DFT results

Crystal, Space group, System, Method, Remark, Result
Ti2NbGe6, C222, "(001) surface, 20.2 Å film", r2SCAN meta-GGA, -, density of states within about 0.2 eV of the Fermi level 0.514 states/eV per atom
V3Mo, No. 63, "(001)-oriented surface, 6.4 Å film", r2SCAN+D3(BJ), -, density of states within about 0.2 eV of the Fermi level 1.145 states/eV per atom
MnFe7, No. 139, "(100)-oriented surface, 9.9 Å film", HSE06 hybrid DFT, -, density of states within about 0.2 eV of the Fermi level 0.377 states/eV per atom; spin polarisation near the Fermi level -38.91 %; largest spin moment on one atom 3.884 μB
Nb5In, P4/mmm, "(110) surface, 7.2 Å film", r2SCAN meta-GGA, -, density of states within about 0.2 eV of the Fermi level 1.324 states/eV per atom
Pd3AuSb8, No. 148, "(0001)-oriented surface, 11.3 Å film", optB88-vdW, -, density of states within about 0.2 eV of the Fermi level 0.468 states/eV per atom
WCoNi2Si5, No. 156, "(11-20)-oriented surface, 7.5 Å film", r2SCAN meta-GGA, -, density of states within about 0.2 eV of the Fermi level 0.434 states/eV per atom
TiNb4C4, No. 87, -, r2SCAN meta-GGA, -, density of states within about 0.2 eV of the Fermi level 0.449 states/eV per atom
VSnS4, No. 31, "freestanding sheet, 2 layers", r2SCAN+D3(BJ), "doubtful: the cells may differ in a second way, such as a distortion that only some of them made, so their differences needn't come from the stated change", density of states within about 0.2 eV of the Fermi level 0.161 states/eV per atom
ZrVSb, I4/mmm, "(001) surface, 14.3 Å film", BLYP, -, density of states within about 0.2 eV of the Fermi level 0.773 states/eV per atom
Ni2Cu3Al3, No. 189, -, HSEsol, -, density of states within about 0.2 eV of the Fermi level 0.223 states/eV per atom
La5SiTe4, I4/m, "(110) surface, 14.2 Å film", HSE06 hybrid DFT, -, density of states within about 0.2 eV of the Fermi level 0.466 states/eV per atom
LaIr2PdAl4, R-3m, -, r2SCAN meta-GGA, -, density of states within about 0.2 eV of the Fermi level 0.374 states/eV per atom